A cadmium-for-copper substitution in Cu2ZnI4 in I-42m (1 out of 10) was studied in PBEsol (remark: doubtful: the moment doesn't fit the electron count, so bands are partly filled on this k-mesh), where its M_tot per cell equals 0.750 μB and its max. atomic spin moment m_s equals 0.262 μB.
Ti6CrMn2Ir3 in Cmmm was studied in PBEsol, where its calculated band gap equals 0.00 eV.